First-principles data

amorphous InGaZnO4 of low density (5.53 g/cm³), O atom (bonded to 1 In and 3 Zn; 3.40 Å from the defect) at an O vacancy (charge 0; the missing O was bonded to 2 In and 1 Zn; nearest metals In at 1.6 Å, In at 1.9 Å, Zn at 3.4 Å, Zn at 3.4 Å and Zn at 3.5 Å) | DFT-r2SCAN (remark: such values missed their lab check; a learned potential made the glass) | ¹⁷O C_Q: 3.01 MHz | EFG asymmetry parameter η: 0.67
a-SiO2 with OH coverage of 4.1 nm⁻², N atom (in C12H34N4Zr; bonded to H, 2 C and Zr; donating an H bond to O) of reacted Zr(NEtMe)4 (turned into C12H34N4Zr (with H2 from the slab, on O)), coverage = 0.69/nm2 | r²SCAN ΔSCF on r²SCAN+rVV10 geometries (remark: its lab check passed, but had no case like this; one small patch, and a learned potential made the glass; the surface is metastable, as it has a lower form; other products may be lower) | binding energy E_b of the nitrogen 1s level with respect to the vacuum level of the surface without adsorbates (calibrated to one measured line): 405.12 eV